DFT results

r2SCAN+rVV10 predicts that a (210)-oriented surface of ordered Mg₀.₅Zn₀.₅S [Pna2₁, no. 33] has a surface energy of 0.67 J m-2.

DFT (r2SCAN) predicts that a (10-11)-oriented surface of GdNi₉Y₂ [R-3m, no. 166] has a surface energy of 1.82 J m-2.

DFT (r2SCAN) predicts that a (10-11)-oriented surface of In₂O₆Te [P321, no. 150] (remark: may be polar) has a surface energy of 1.34 J m-2.

r2SCAN+D4 predicts that the (0001) surface of La4Rh2Br3 [P-3m1] has a surface energy of 0.08 J m-2.

r2SCAN+rVV10 gives a (01-1)-oriented surface of AgCl₅Fe [C2/c, no. 15] a surface energy of 0.21 J m-2.

r2SCAN+rVV10 gives a (001)-oriented surface of Cu₄Te₄Ti [I-42m, no. 121] a surface energy of 0.64 J m-2.

r2SCAN+rVV10 predicts that the (10-12) surface of hexagonal BaAl2O4 [P63] has a surface energy of 1.66 J m-2.

DFT (r2SCAN) predicts that a (010)-oriented surface of Fe₅Mn [Amm2, no. 38] has a surface energy of 2.01 J m-2.

DFT (r2SCAN) gives the (02-21) surface of Sr2Mg16In [R3m] a surface energy of 0.77 J m-2.

r2SCAN+rVV10 predicts that a (121)-oriented surface of As₃In₅S₃ [Pmm2, no. 25] has a surface energy of 0.64 J m-2.

DFT (r2SCAN) predicts that a (100)-oriented surface of CuHf₄Pd [Cmmm, no. 65] has a surface energy of 2.00 J m-2.

DFT (r2SCAN) gives a (11-23)-oriented surface of BaGaZn [P-6m2, no. 187] a surface energy of 0.66 J m-2.

DFT (r2SCAN) gives a (311)-oriented surface of eta-OPd₂Zr₄ a surface energy of 1.82 J m-2.

r2SCAN+rVV10 predicts that a (01-13)-oriented surface of NdO₆Pa₂ [P-3m1, no. 164] has a surface energy of 1.45 J m-2.

DFT (r2SCAN) predicts that a (10-12)-oriented surface of Lu₃P₂Se [P-3m1, no. 164] has a surface energy of 0.84 J m-2.

DFT (r2SCAN) gives a (010)-oriented surface of olivine-type GeNaO₄Tm (remark: may be polar) a surface energy of 1.35 J m-2.

DFT (r2SCAN) gives a (110)-oriented surface of IrMnZr [Imma, no. 74] a surface energy of 2.29 J m-2.

r2SCAN+rVV10 gives a (100)-oriented surface of Ba₃Sn₂ [P4₃2₁2, no. 96] a surface energy of 0.71 J m-2.

DFT (r2SCAN) gives a (111)-oriented surface of ordered TaGa₁.₅Al₁.₅ [P-4m2, no. 115] a surface energy of 1.73 J m-2.

DFT (r2SCAN) gives a (011)-oriented surface of monoclinic Al₂Lu₄O₉ a surface energy of 1.49 J m-2.

r2SCAN+U gives a (101)-oriented surface of OV [Pmmn, no. 59] a surface energy of 1.37 J m-2.

r2SCAN+rVV10 gives a (301)-oriented surface of Ag₅Te₃ [I4/mcm, no. 140] (remark: perhaps lowered by a distortion) a surface energy of 0.44 J m-2.

DFT (r2SCAN) gives a (001)-oriented surface of C₂GaZr₄ [Cmcm, no. 63] a surface energy of 1.96 J m-2.

r2SCAN+rVV10 predicts that a (11-20)-oriented surface of ordered Hg₀.₂Cd₀.₈S [R3m, no. 160] has a surface energy of 0.54 J m-2.

DFT (r2SCAN) gives the (001) surface of Cu2MgSiS4 [I-42m] a surface energy of 0.44 J m-2.

DFT (r2SCAN) predicts that a (210)-oriented surface of GeMgYb [Pnma, no. 62] has a surface energy of 0.93 J m-2.

DFT (r2SCAN) predicts that a (110)-oriented surface of Cu₂Sc [I4/mmm, no. 139] has a surface energy of 1.41 J m-2.

DFT (r2SCAN) gives the (100) surface of Cu2MgIn2S5 [Cm] (remark: may be polar) a surface energy of 0.67 J m-2.

DFT (r2SCAN) predicts that a (11-1)-oriented surface of O₂PbSr [C2/c, no. 15] has a surface energy of 0.37 J m-2.

DFT (r2SCAN) gives the (10-12) surface of YPt2In [P63/mmc] a surface energy of 1.27 J m-2.

DFT (r2SCAN) gives a (301)-oriented surface of Pd₅Rh₄ [I4/mmm, no. 139] a surface energy of 1.79 J m-2.

r2SCAN+rVV10 predicts that a (101)-oriented surface of SnTb₅Te₅ [C2/m, no. 12] has a surface energy of 0.65 J m-2.